Task: estimate the MACE-MPA-0 (machine-learned potential) result for Cs4SnO4 in C2/c (remark: without LO-TO splitting).
Answer: maximum zone-center phonon frequency (no LO-TO splitting) 566 1/cm

Q: What does HSE06 give for a sheet of boron monophosphide?
A: The EA is 4.06 eV.

Q: What does PBEsol give for CdCoF4 in Cmmm (on the lattice of MgCoF4)?
A: The largest single-site spin moment (m_max) is 2.590 Bohr magnetons.

Task: estimate the rVV10 result for TiSnSe4 in Pmn21.
Answer: theoretical density 5.295 g cm⁻³ and average nearest-neighbor distance ⟨d_NN⟩ 2.632 Å

Task: estimate the WC result for a sheet of GeBi2S2Te2 (uniaxial ΔL/L_0 = +3.2% along the in-plane direction orthogonal to a shortest lattice vector) (remark: doubtful).
Answer: EA 4.80 eV

Q: What does B3LYP give for tetragonal Cu2CN2 in I4/mmm (ε_biax = -2.25% in the (100) plane, all other strains zero)?
A: The computed band gap is 2.09 eV.

Q: What does PBE give for orthorhombic copper manganese tin selenide in Pmm2?
A: The net magnetic moment μ is 0.57 μB/atom.

Task: estimate the rSCAN result for orthorhombic Ga7N2P3As2 in Imm2.
Answer: mean atomic volume 18.0 A^3/atom

Task: estimate the CHGNet 0.3.0+D3(BJ) (machine-learned potential) result for CoZnTe2 in P-4m2 (+3% biaxial strain in the (001) plane).
Answer: maximum zone-centre phonon frequency ω_max of the modelled cell 189.7 1/cm, E_strained − E_unstrained 4.048 meV/atom and mean in-plane stress σ_∥ (positive = tensile) 0.811 GPa

Task: estimate the r²SCAN result for nickeline (nickel monoarsenide) (relaxed from P63/mmc) (remark: doubtful: it includes the strain energy of another functional's geometry).
Answer: E_form -0.31 eV atom⁻¹
In the lab, NiAs (P63/mmc) shows a formation enthalpy of -72 kJ/mol (hexagonal, 298 K).

Task: estimate the WC result for Ga3InO6 in Cm.
Answer: computed band gap 1.63 eV
Measurements on (In0.25Ga0.75)2O3 (alloy) find a band gap of 4.55 eV (film).

Task: estimate the MACE-MPA-0 (machine-learned potential) result for trigonal LaGd3S6 in P3m1.
Answer: mean atomic volume 24.9 A^3/atom